Crystal, Space group, System, Theory, Remark, Result, lab value
RuSi, Fm-3m, -, DFT (PBEsol), -, Fermi-surface average of vF 3.181 10⁵ m/s; structural energy difference relative to the P213 form 703.9 meV per atom, -
VHfTaC3, No. 164, "P-3m1 ordered phase, 33% dissimilar pairs", DFT (r2SCAN), -, DOS within ~0.4 eV of EF 0.323 states/eV per atom, -
Hf5NbC6, C2/m, +1.2% biaxial strain in the (001) plane, PET-OMAD-S (machine-learned potential), -, atomic volume 12.2 A^3/atom, -
CaMgZn4As4, No. 10, -1.2% isotropic strain within the (001) plane, hybrid DFT (HSE06), -, computed band gap Eg 0.68 eV, -
ReMoWSe9, No. 156, -, rSCAN, doubtful, DOS within ~0.4 eV of EF 0.627 states/eV per atom, -
HfMo2N3, No. 187, -, DFT (PBEsol), -, atomic volume 10.4 A^3/atom, -
GeSi7, Amm2, -, HSE06@PBE, -, "computed direct gap Eg,dir 1.204 eV", -
Ta2Co, I4/mcm, +1% biaxial strain in the (001) plane, DFT (PBE), -, DOS within ~0.2 eV of EF 0.887 states/eV per atom; strain energy Es 3.870 meV per atom; mean in-plane stress σ∥ (positive = tensile) 3.925 GPa, -
NbMoSSe3, No. 156, -0.5% isotropic strain within the (0001) plane, rev-vdW-DF2, -, DOS within ~0.2 eV of EF 0.462 states/eV per atom; strain energy Es 0.756 meV per atom; mean in-plane stress σ∥ (positive = tensile) -1.062 GPa, -
Fe2Pt2PdNi, No. 8, uniaxial strain ε = +1.2% along [100], DFT (PBEsol), -, DOS within ~0.2 eV of EF 0.884 states/eV per atom; near-EF spin polarization -49.61 %; highest spin magnetic moment among all atomic sites 2.956 μ_B, -
NiSe, No. 131, -, DFT (PBEsol), -, crystal density 6.272 g cm⁻³; mean nearest-neighbour (NN) spacing 2.296 Å; cell length a 3.503 Å; cell length c 5.939 Å; average Se-site bond length (4 nearest neighbors) 2.296 Å, "NiSe (γ, millerite type, R3m): density 7.114 g/cm³ (powder, X-ray)"
ZnTiCO, No. 160, +0.5% isotropic strain within the (10-10) plane, DFT (PBE), -, lowest zone-centre optic mode frequency (negative when imaginary) 134.3 1/cm, -